DFT results

- monoclinic Pt2Pd2GeSi3 (space group Pm): r2SCAN shortest Pt nearest-neighbour distance 2.411 Å, maximum first-shell Pt–neighbour separation r_max 3.041 Å
- monoclinic SnPtS2Se2 (space group Pm): PBE+D3(BJ) shortest Pt nearest-neighbour distance 2.433 Å, maximum first-shell Pt–neighbour separation r_max 2.503 Å
- monoclinic PtNiGe2 (space group P2_1/m): PBEsol shortest Pt nearest-neighbour distance 2.491 Å, maximum first-shell Pt–neighbour separation r_max 2.957 Å
- monoclinic PtNi3Si4 (space group Pm): PBEsol shortest Pt nearest-neighbour distance 2.366 Å, maximum first-shell Pt–neighbour separation r_max 2.751 Å
- monoclinic PtPd2NiGe4 (space group Pm): PBE shortest Pt nearest-neighbour distance 2.489 Å, maximum first-shell Pt–neighbour separation r_max 3.002 Å
- monoclinic TiPtNi2Si4 (space group Pm): LDA shortest Pt nearest-neighbour distance 2.453 Å, maximum first-shell Pt–neighbour separation r_max 3.056 Å
- monoclinic Pt2NiCd (space group C2/m): LDA shortest Pt nearest-neighbour distance 2.630 Å, maximum first-shell Pt–neighbour separation r_max 2.812 Å
- Pt2SSe2Te (space group Pm): PBE+D3(BJ) shortest Pt nearest-neighbour distance 2.393 Å, maximum first-shell Pt–neighbour separation r_max 2.678 Å
- RuPtNi2Si4 (space group Pm): PBE shortest Pt nearest-neighbour distance 2.385 Å, maximum first-shell Pt–neighbour separation r_max 2.863 Å
- monoclinic Ru2PtNiGe4 (space group Pm): PBEsol shortest Pt nearest-neighbour distance 2.466 Å, maximum first-shell Pt–neighbour separation r_max 3.206 Å
- monoclinic HfPtSe4 (space group P2/m): PBE+D3(BJ) shortest Pt nearest-neighbour distance 2.545 Å, maximum first-shell Pt–neighbour separation r_max 2.581 Å
- monoclinic RhCoPt2 (space group C2/m): PBEsol shortest Pt nearest-neighbour distance 2.653 Å, maximum first-shell Pt–neighbour separation r_max 2.714 Å
- Pt3PdGeSi3 (space group Pm): r2SCAN shortest Pt nearest-neighbour distance 2.409 Å, maximum first-shell Pt–neighbour separation r_max 3.018 Å
- CoPtSi2 (space group Pm): PBEsol shortest Pt nearest-neighbour distance 2.391 Å, maximum first-shell Pt–neighbour separation r_max 2.944 Å
- monoclinic ZrTi6PtSi8 (space group Pm): r2SCAN shortest Pt nearest-neighbour distance 2.458 Å, maximum first-shell Pt–neighbour separation r_max 2.929 Å
- monoclinic PtPdNi2Ge4 (space group Pm): PBEsol shortest Pt nearest-neighbour distance 2.409 Å, maximum first-shell Pt–neighbour separation r_max 2.890 Å
- monoclinic PtNi3SiGe3 (space group Pm): PBE shortest Pt nearest-neighbour distance 2.459 Å, maximum first-shell Pt–neighbour separation r_max 2.880 Å
- monoclinic CoPt2Ni3 (space group Cm): PBEsol shortest Pt nearest-neighbour distance 2.515 Å, maximum first-shell Pt–neighbour separation r_max 2.702 Å
- monoclinic VPtNi (space group C2/c): PBEsol shortest Pt nearest-neighbour distance 2.576 Å, maximum first-shell Pt–neighbour separation r_max 2.697 Å
- monoclinic Pd2PtCo3O6 (space group C2/m): PBE shortest Pt nearest-neighbour distance 2.003 Å, maximum first-shell Pt–neighbour separation r_max 2.003 Å
- monoclinic CoPt3GeSi3 (space group Pm): PBE shortest Pt nearest-neighbour distance 2.422 Å, maximum first-shell Pt–neighbour separation r_max 2.978 Å